Calculations on hexagonal YSi₂ (ε_[0001] = +0.8%, uniaxial) with SOGGA yield a wavenumber of the lowest-lying optical phonon at the Brillouin zone centre (negative if imaginary) of 143.0 cm⁻¹.
With DFT-r2SCAN, we obtain for Cu1 La1 S3 Sn1 (#11) (+2% (001) biaxial strain, out-of-plane dimension fixed) (remark: doubtful: it relaxed to a cell whose proportions differ from the given one's by over 8%) an E_strained − E_unstrained of 5.104 meV per atom and an average of the two in-plane principal stresses (tension taken as positive) of 1.578 GPa.
With DFT-r2SCAN, we obtain for Fe3GeAl2 (P4/mmm) (remark: doubtful: it relaxed to a cell whose proportions differ from the given one's by over 8%; without LO-TO splitting) a highest Γ-point phonon frequency of 368 cm⁻¹.
With BLYP, we obtain for Ta1 Zr2 (#65) (remark: doubtful: it includes the strain energy of another functional's geometry) a formation energy per atom of 0.16 eV/atom.
With DFT-HSE06, we obtain for Hg3 S1 Se2 (#15) an average volume per atom of 30.4 Å³/atom.
Calculations on Ga2 Mg1 Sr1 Zn1 (#119) with DFT-HSE06 yield a wavenumber of the lowest-lying optical phonon at the Brillouin zone centre (negative if imaginary) of 92.31 cm⁻¹.
With DFT-r2SCAN, we obtain for GaIn4As3P2 (R3m) (at 2 GPa) an average volume per atom of 25.5 Å³/atom.
Calculations on Ca1 O6 Ti1 Y2 (#146) with DFT-r2SCAN yield an average volume per atom of 13.2 Å³/atom.
With rSCAN, we obtain for Br1 F2 Na1 (#194) a formation energy per atom of -1.82 eV/atom.
With DFT (LDA), we obtain for LiF (P63/mmc) a wavenumber of the lowest-lying optical phonon at the Brillouin zone centre (negative if imaginary) of 248.2 cm⁻¹, an average high-frequency dielectric constant of 1.965, a n∞ (orientational average) of 1.402 and an optical anisotropy Δn (ne − no) of 0.004. As measured, LiF (Fm-3m) has a refractive index of 1.392 (at 632.8 nm). As measured, LiF (rocksalt, Fm-3m) has an electronic permittivity of 1.92 (long-wavelength electronic).
With DFT-r2SCAN, we obtain for S3 Se1 Te1 Zn5 (#160) a wavenumber of the lowest-lying optical phonon at the Brillouin zone centre (negative if imaginary) of 37.00 cm⁻¹.
With SCAN, we obtain for Ni2 Pt2 W1 (#12) (remark: doubtful: it includes the strain energy of another functional's geometry) a mixing energy relative to WNi₄ and WPt₄ in the I4/m structure of -87.85 meV per atom.